First-principles data

LDA on r²SCAN+rVV10 geometries predicts that a free-standing (111) film of 5 cation layers cut from cubic P-43m HfO2 (with 2 H2O taken up on each face per 44 Å² cell) (remark: not checked against measurements; the film left that phase as it relaxed, and what it became depends on the search) has an excess energy per surface area (mean of both faces, relative to the crystal and free H2O at 0 K) of 0.109 J/m² and an energy relative to the bulk monoclinic (P21/c) phase and free H2O at 0 K of 157.9 meV per cation.
PBEsol on r²SCAN+rVV10 geometries gives a free-standing (011) slab of polar orthorhombic (Pca21) Hf0.5Zr0.5O2 with 8 cation layers (polar axis c, Hf and Zr in alternate planes, with 1 × (O²⁻ added on the positive face and O²⁻ taken off on the negative face) per 37 Å² cell) (remark: not checked against measurements; includes the effect of the field from its faces' net charge; it may have no barrier to the lower form; only metastable) an excess energy per surface area (mean of both faces, relative to the crystal) of 1.670 J/m² and an energy relative to the bulk monoclinic (P21/c) phase of 543.6 meV per cation.
one-shot HSE06 on r²SCAN+rVV10 orbitals and geometries gives a free-standing (110) slab of cubic (Fm-3m) ZrO2 with 8 cation layers (36 Å² surface cell, 2 H2O added to each of the top and bottom faces) (remark: not checked against measurements; the film left that phase as it relaxed, and what it became depends on the search) an excess energy per surface area (mean of both faces, relative to the crystal and free H2O at 0 K) of -0.237 J/m² and an energy relative to the bulk monoclinic (P21/c) phase and free H2O at 0 K of 107.0 meV per cation.